{"compound": "Zr(NEtMe)4 adsorbed on 4H-SiC(0001), with one OH on each top Si atom", "system": "coverage 0.56 per nm², intact", "method": "r2SCAN+rVV10", "remark": "an idealized termination", "shortest nonbonded distance from adsorbate H to surface O [Å]": 2.41, "largest change in Zr-N bond length on adsorption [Å]": 0.043}
{"compound": "Ru", "space_group": "P63/mmc", "system": "migration of a substitutional Hf impurity atom into a neighboring V_Ru, d = 2.7 Å, Δ(x, y, z) = (1, 1, 0) in fractional coordinates", "method": "RPBE", "remark": "not checked against measurements", "energy barrier [eV]": 0.98}
{"compound": "H interstitial in amorphous In-Ga-Zn-O (In:Ga:Zn = 2:1:1)", "system": "sample #1, 171 atoms", "method": "HISS", "remark": "a learned potential made the glass; not checked against measurements", "transition level below conduction band (+1/-1, between each charge's most stable site, counting only the hydride at -1) [eV]": -0.49, "transition level below conduction band (+1/-1, between each charge's most stable site) [eV]": -0.29}
{"compound": "adsorbed titanium cluster of 6 atoms on clean TiN(100)", "system": "most favorable lying-down configuration", "method": "r2SCAN+rVV10", "remark": "its magnetic state differs between methods", "shortest Ti-Ti distance within the cluster [Å]": 2.67, "shortest distance to a surface N atom [Å]": 1.95, "net Bader charge on the cluster [e]": 2.37, "net Hirshfeld spin moment on the cluster [μB]": 8.0, "adhesion energy against the free cluster frozen in this shape (positive if bound) [eV]": 15.75}
{"compound": "pair of neutral Mg and Ir atoms in vacuum", "system": "lowest state found, referenced to the free atoms", "method": "scalar-relativistic PBE0", "remark": "not checked against measurements", "interaction energy (0.25 Å apart) [eV]": 8733.3, "interaction energy (0.3 Å apart) [eV]": 5569.1, "interaction energy (0.35 Å apart) [eV]": 3735.1, "interaction energy (0.4 Å apart) [eV]": 2605.6, "interaction energy (0.45 Å apart) [eV]": 1861.8, "interaction energy (0.5 Å apart) [eV]": 1349.5}
{"compound": "Cu", "space_group": "Fm-3m", "system": "silicon as a solute on the (111) face, 12.4 Å terraces separated by type-A steps on unreconstructed (557), one Si for every 7.6 Å of step, taking Si embedded at a topmost-layer Cu site in the terrace center as the reference", "method": "r2SCAN+rVV10 on rescaled PBEsol geometries", "remark": "not checked against measurements; sensitive to the k-mesh", "site energy (in place of a step-edge Cu atom) [eV]": -0.02, "site energy (in place of a top-layer Cu atom at the step's foot) [eV]": 0.20, "site energy (attached to the step as an adatom, with the extra Cu atom at the bulk's energy) [eV]": 0.35, "site energy (as an adatom on the terrace, with the extra Cu atom at the bulk's energy) [eV]": 1.43}
{"compound": "Si", "system": "gallium interstitial defect (Ga_i), charge +1, atom: Si with 4 Si at 2.35 to 2.43 Å and 1 Ga at 2.49 Å, 2.5 Å from the defect", "method": "r2SCAN ΔSCF", "remark": "such values missed their lab check; one k-point can split like atoms by about 0.3 eV; the frozen core may make Si's shifts 10 to 20% too large", "core-level Si 2p binding-energy shift (relative to the perfect crystal) [eV]": 0.62, "initial-state part of the Si 2p shift (relative to the perfect crystal) [eV]": 0.73, "final-state (screening) part of the Si 2p shift (relative to the perfect crystal) [eV]": -0.11}
{"compound": "low-density a-InGaZnO4 (ρ = 5.53 g/cm³)", "system": "O atom (bonded to 1 Ga and 2 Zn; 3.61 Å from the defect) at an O vacancy (charge +2; the missing O was bonded to 2 In and 1 Ga; nearest metals In at 2.1 Å, In at 2.5 Å, Ga at 2.6 Å, Ga at 3.2 Å and Zn at 3.6 Å)", "method": "r2SCAN", "remark": "such values missed their lab check; a learned potential made the glass; includes a lasting rearrangement of the glass", "quadrupole coupling C_Q of ¹⁷O [MHz]": 5.58, "field-gradient asymmetry η": 0.41}
{"compound": "CH2F2 on unpassivated, bare Ir(111)", "system": "intact molecule, surface coverage 0.98 nm^-2", "method": "r2SCAN+rVV10", "shortest nonbonded distance from adsorbate F to surface Ir [Å]": 3.02, "largest change in C-H bond length on adsorption [Å]": 0.004, "largest change in C-F bond length on adsorption [Å]": 0.004}
{"compound": "GaP", "space_group": "F-43m", "system": "B substituting for Ga at the (110) antiphase boundary, after shear displacement parallel to the boundary plane, starting from the ideal structure, defect charge q = 0", "method": "r2SCAN (VASP)", "remark": "not checked against measurements; the reference site may not be converged", "segregation energy (on the site nearest the fault plane, negative if bound) [eV]": -0.201}
{"compound": "the aqueous oxidation of the Si-H bond of Si(GeH3)2(SiH3)-H (a cluster model of SiGe) by peracetic acid", "system": "3 further explicit waters, etchant at 1 mol/L, one-step oxidation", "method": "ωB97M-V/SMD//B3LYP-D4", "remark": "this method missed its lab check; the change with temperature is unreliable; B3LYP-D4 and ωB97M-V disagree, so the saddle may be misplaced; probably too high, as this functional overestimates saddles with a long O-O bond", "Gibbs energy barrier at 80 °C (largest rise from the reactants or any minimum reached first) [kJ/mol]": 149.8, "log10 of the Eyring rate per bond in s⁻¹ (80 °C, 1 mol/L of etchant)": -9.3}
{"compound": "Pt3Tl2", "space_group": "P63/mmc", "system": "geometry optimized at the r²SCAN level", "method": "LAK + Boltzmann transport with a constant mean free path", "remark": "not checked against measurements", "transverse orbital magnetoresistance Δρ/ρ (averaged over three axes, with field times mean free path at 100 T nm) [%]": 2.8, "transverse orbital magnetoresistance Δρ/ρ (averaged over three axes, with field times mean free path at 1000 T nm) [%]": 91, "longitudinal orbital magnetoresistance Δρ/ρ (averaged over three axes, with field times mean free path at 100 T nm) [%]": 0.65, "longitudinal orbital magnetoresistance Δρ/ρ (averaged over three axes, with field times mean free path at 1000 T nm) [%]": 11}
{"compound": "gaseous Ni(O2CH)2", "system": "name: bis(formato)nickel", "method": "binary-encounter-Bethe (BEB) theory on Hartree-Fock orbitals with an ωB97M-V threshold", "remark": "not checked against measurements; Hartree-Fock's electronic state may differ from DFT's; a ground state's spin is unsure", "peak total electron-impact ionization cross section [Å²]": 11.1, "electron energy at the peak of the ionization cross section [eV]": 106}
{"compound": "few-layer H-MoTe2 (3 layers, AbA CaC AbA stacking order)", "system": "sites labeled bottom to top, uppercase for anions, carriers induced equally by top and bottom gates, Fermi-Dirac occupations at 300 K, frozen geometry", "method": "LDA", "remark": "not checked against measurements", "share of the carriers on layer 1 from the bottom with 1×10¹³ electrons per cm²": 0.24, "share of the carriers on layer 2 from the bottom with 1×10¹³ electrons per cm²": 0.53, "share of the carriers on layer 3 from the bottom with 1×10¹³ electrons per cm²": 0.24, "share of the carriers on layer 1 from the bottom with 3×10¹³ electrons per cm²": 0.26, "share of the carriers on layer 2 from the bottom with 3×10¹³ electrons per cm²": 0.49, "share of the carriers on layer 3 from the bottom with 3×10¹³ electrons per cm²": 0.26}
{"compound": "initially bare InP(110), after adsorbing 5.4 F per nm²", "system": "reaction 1/2 F2(g) → F(surface), 1.47 nm² cell", "method": "RPBE//r2SCAN+rVV10", "remark": "r2SCAN+rVV10 missed its lab check on metals; a rebuilt layer, which a real surface needn't reach", "mean reaction energy (from zero up to this coverage) [eV]": -3.01, "mean reaction energy (from 4.1 per nm² up to this coverage) [eV]": -2.95}
{"compound": "unsupported 3-cation-layer (110) slab cleaved from ferroelectric o-HfO2 (Pca21)", "system": "polar axis: c, adsorbates: none", "method": "r2SCAN on r2SCAN+rVV10 geometries", "remark": "not checked against measurements", "energy of the crystal that it was cut from relative to the bulk monoclinic (P21/c) phase [meV per cation]": 61.7}
{"compound": "β-Ga2O3", "space_group": "C2/m", "system": "interstitial Be, in the lowest form on its migration path", "method": "PBEsol", "remark": "not checked against measurements", "relaxation volume (charge +2, Fermi level at the valence band top) [Å³]": 3.9, "relaxation volume (charge +2, Fermi level at the conduction band bottom) [Å³]": 18.5}
{"compound": "4-layer stack of InSe in AbbA CaaC AccA CbbC stacking", "system": "atomic planes listed from the bottom, A/B/C for anions and a/b/c for cations", "method": "rev-vdW-DF2", "remark": "not checked against measurements", "calculated band gap [eV]": 0.62}
{"compound": "amorphous SiO2 with 4.1 Si-CH3 per nm²", "system": "reaction RuO4 → RuO4* (with its Ru=O added across a bond of the surface's Si, which opens), 1.45 nm² cell", "method": "r2SCAN+rVV10", "remark": "this method missed its lab check on barriers; may include the release of crowding strain; one patch of a glass that a learned potential made; the slab may have a lower form", "transition-state energy (relative to the separated reactants) [eV]": 1.31}
{"compound": "gas-phase reaction Se(tBu)2 → SeH(tBu) + Me2C=CH2", "method": "ωB97M-V//PBE0-D3(BJ)", "remark": "not checked against measurements", "reaction enthalpy at 298 K [kJ/mol]": 67.1, "Gibbs energy of reaction at 298 K and 1 bar [kJ/mol]": 10, "Gibbs energy of reaction at 500 K and 1 bar [kJ/mol]": -30, "Gibbs energy of reaction at 700 K and 1 bar [kJ/mol]": -69}
{"compound": "Hf0.5Zr0.5O2:(Ta,N) in the polar Pca2₁ phase, 3.12% cation-site Ta and 1.56% anion-site N", "system": "zero external stress, single Zr16Hf15TaO63N SQS cell, lowest-lying free (unconstrained) switching path found, 32-f.u. cell", "method": "PBEsol", "remark": "not checked against measurements", "switching barrier [meV per formula unit]": 54.7}
{"compound": "an N dangling bond (backed by two Si) near the interface of Si3N4 on Si(001)", "system": "1.6 Å into the amorphous Si3N4 from interface 1, total charge 0, reaction: N-H → bare N + H on a nearby anion", "method": "r2SCAN", "remark": "one path at one site in one model; only H's modes are counted; not checked against measurements", "zero-point correction to the forward barrier (with hydrogen) [eV]": -0.143, "zero-point correction to the forward barrier (with deuterium) [eV]": -0.101, "zero-point correction to the reverse barrier (with hydrogen) [eV]": -0.150, "zero-point correction to the reverse barrier (with deuterium) [eV]": -0.106, "zero-point correction to the reaction energy (with hydrogen) [eV]": 0.006, "zero-point correction to the reaction energy (with deuterium) [eV]": 0.004}
{"compound": "formation of [Hf(C3H6NO2)(OH)3(H2O)] from [Hf(OH)4(H2O)2] and C3H7NO2 in aqueous solution with release of 2 H2O", "system": "ligand, in any protonation state: β-alaninate", "method": "r2SCAN-D4/SMD//B3LYP-D4 with 12 explicit outer waters", "remark": "not checked against measurements, and ωB97M-V/SMD's mean absolute error on binding constants is 1.8 log units", "log10 of the equilibrium constant at 25 °C": 0.0}
{"compound": "zinc-blende GaAs", "space_group": "F-43m", "system": "C on Ga's site, charge +1, no free-carrier scattering, 1e20 defects/cm³", "method": "HSE06 (partly with r2SCAN force constants) + T-matrix and Boltzmann transport", "remark": "the same calculation in r2SCAN missed its lab check on dopants that give free carriers; the defect's scattering is probably a little low", "lattice thermal conductivity at 300 K (with only the defect's force-constant change) [W/(m K)]": 33.6}
{"compound": "pair of neutral Mn and Mo atoms in vacuum", "system": "lowest state found, referenced to the free atoms", "method": "scalar-relativistic PBE0", "remark": "not checked against measurements", "interaction energy (1.2 Å apart) [eV]": 32.04, "interaction energy (1.3 Å apart) [eV]": 17.72, "interaction energy (1.4 Å apart) [eV]": 9.541, "interaction energy (1.5 Å apart) [eV]": 5.165, "interaction energy (1.6 Å apart) [eV]": 2.923, "interaction energy (1.8 Å apart) [eV]": 1.305}
{"compound": "oxidation of the Ge–Ge bond in the Ge model cluster GeH(GeH3)2-GeH3 by aqueous H2O2", "system": "+3 explicit H2O, 1 M etchant, 1-step oxidation", "method": "ωB97M-V/SMD//B3LYP-D4", "remark": "this method missed its lab check", "Gibbs energy of the reactant complex relative to the separated reactants (25 °C) [kJ/mol]": 25.9, "Gibbs energy of the product complex relative to the separated reactants (25 °C) [kJ/mol]": -322.6}
{"compound": "gas-phase dissociation guan⁺ (rearranged) → CH3CHNC(N(CH3)2)NCH(CH3)2⁺ + CH3", "system": "parent molecule: the neutral radical of the N,N'-diisopropyl-2-dimethylamidoguanidinato ligand", "method": "ωB97M-V//ωB97X-D3(BJ)", "remark": "not checked against measurements", "dissociation energy at 0 K [eV]": 2.79}
{"compound": "the gas-phase reaction MoCl5 + HF → MoFCl4 + HCl", "method": "r2SCAN-D4//PBE0-D3(BJ)", "remark": "not checked against measurements; the barrier from the reactants' complex may be much higher", "activation enthalpy at 298 K (one step, from separated reactants) [kJ/mol]": 5.4}
{"compound": "gas-phase reaction Si(CH3)2(N(CH3)2)2 + SiF(OH)(OSiH3)2 → Si(CH3)2(N(CH3)2)(OSiF(OSiH3)2) + HN(CH3)2", "system": "second reactant: a molecular model of a silanol beside a fluoride; surface modeled: silica", "method": "transition-state theory with Eckart tunneling on ωB97M-V//ωB97X-D3(BJ)", "remark": "not checked against measurements; part of the path wasn't followed, so the barrier may be higher", "log10 of the reaction probability per collision (100 °C, high-pressure limit)": -11.5, "log10 of the reaction probability per collision (200 °C, high-pressure limit)": -11.0, "log10 of the reaction probability per collision (300 °C, high-pressure limit)": -10.6, "log10 of the reaction probability per collision (400 °C, high-pressure limit)": -10.3}
{"compound": "polar Pca2₁ HfO2 with cation-site fractions of 6.25% La and 6.25% Ta", "system": "(001)-oriented film, ε = -2% (biaxial), one Hf28La2Ta2O64 special quasirandom structure, monodomain, x1 along the long cell axis, x3 along P referenced to fluorite", "method": "r2SCAN+rVV10", "remark": "not checked against measurements", "piezoelectric constant d33,f of a clamped film (along its normal) [pm/V]": -2.49}
{"compound": "initially bare W(110), after adsorbing 10.6 F per nm²", "system": "removal of one surface atom as WF6(g), 0.85 nm² cell", "method": "r2SCAN+rVV10", "remark": "not checked against measurements; an upper bound", "removal energy (at the easiest site found, with any ligands taken from the surface) [eV]": 6.81}
{"compound": "amorphous oxide with a metal composition of In:Ga:Zn = 2:2:1", "system": "O atom (of a hydroxyl; neighbours Ga at 2.02 Å (which has 5 O), Zn at 2.07 Å (4 O), In at 2.48 Å (6 O); H at 0.979 Å; 0.98 Å from the defect) at interstitial H (charge +1; as a hydroxyl; nearest metals Ga at 2.5 Å, Zn at 2.6 Å, In at 2.8 Å, In at 2.8 Å and In at 3.0 Å)", "method": "r2SCAN with half a core hole", "remark": "such values missed their lab check; a learned potential made the glass", "shift of the onset of the O K-edge absorption (relative to the same atom without the defect) [eV]": 2.28, "shift of the centroid of the O K-edge absorption (relative to the same atom without the defect) [eV]": 1.16}